{"compound": "PdSi", "space_group": "Pmmn", "system": "(001) surface, 5.0 Å film", "method": "GGA-PBEsol", "surface energy σ [J/m2]": 1.28}
{"compound": "NbMo", "space_group": "#65", "system": "(010) face, 11.5 Å thick", "method": "GGA-PBE", "mean NN distance [Å]": 2.741, "film thickness measured between the outermost atomic centers [Å]": 9.214, "separation of the closest pair of atoms [Å]": 2.687}
{"compound": "ScSbSe2Te", "space_group": "R3m", "method": "PET-OMat-S+D3(BJ) (machine-learned potential)", "bulk modulus [GPa]": 45}
{"compound": "Ge2SSe", "space_group": "#11", "method": "r²SCAN", "remark": "doubtful: it includes the strain energy of another functional's geometry", "E_form [eV/atom]": -0.21}
{"compound": "Bi2Br3Cl3", "system": "atomically thin sheet", "method": "WC", "remark": "doubtful", "CBM depth below vacuum [eV]": 4.43}
{"compound": "In5AlAsNSb4", "space_group": "#6", "method": "GGA-PBE", "E_form [eV/atom]": 0.00}
{"compound": "Y2Sc3N5", "space_group": "#166", "system": "Y_i^× defect, simulation box of 30 atoms", "method": "GGA-PBEsol", "calculated largest eigenvalue gap in the neighborhood of the Fermi level [eV]": 0.310, "calculated electronic gap between occupied and empty levels [eV]": 0.000}
{"compound": "face-centered cubic ruthenium metal", "method": "revPBE", "electronic DOS in a window of about ±0.2 eV centered on the Fermi energy [states/eV per atom]": 1.115, "⟨vF⟩ [10⁵ m/s]": 6.634}
{"compound": "CsCl", "space_group": "Cmmm", "system": "S substituting for Cl, under -3% of biaxial strain in the (110) plane, 12.5% S", "method": "DFT-LDA", "total magnetic moment per cell [μB]": 1, "maximum local spin moment [μB]": 0.470}
{"compound": "Na3Bi", "space_group": "Fm-3m", "system": "Ge substituting for Bi, 1 in 8", "method": "GGA-PBEsol", "substitution energy [eV]": 1.72}
{"compound": "SiHfO4", "space_group": "#125", "system": "(100) face, 7.5 Å thick", "method": "revPBE", "CBM depth below vacuum [eV]": 3.21}
{"compound": "InGa2P3", "space_group": "P63mc", "system": "neutral P vacancy (next to 1 Ga and 3 In), 36-atom cell", "method": "HSE", "calculated largest eigenvalue gap in the neighborhood of the Fermi level [eV]": 0.486, "calculated electronic gap between occupied and empty levels [eV]": 0.022, "total magnetic moment per cell [μB]": 1, "maximum local spin moment [μB]": 0.236}